Computed values

Compound	Space group	System	Functional	Remark	Result
NbLaC2	P4/mmm, no. 123	constrained to the ScNbC2 lattice	PBEsol	without LO-TO splitting	highest-frequency Γ mode without LO–TO splitting 709 cm-1
AlIn2P3	P3m1, no. 156	constrained to the In2AlAs3 lattice	PBE	-	C33 91.54 GPa; C44 28.98 GPa; Poisson's ratio (Voigt–Reuss–Hill average) 0.166; longitudinal sound speed in the polycrystalline material 4.766 km/s; polycrystalline transverse sound velocity 3.017 km/s; Debye temperature ΘD from the average sound velocity 327.5 K
Ru3W3P2	Pm, no. 6	-	PBEsol	-	DOS within ~0.2 eV of EF 0.702 states/eV per atom
ordered Sc0.5In0.5N	R-3m, no. 166	+1.5% strain applied along the [1-100] axis	PET-MAD-S 1.6 (machine-learned potential)	-	energy difference ΔE with respect to the unstrained lattice 2.680 meV per atom; uniaxial tensile stress (negative in compression) 4.732 GPa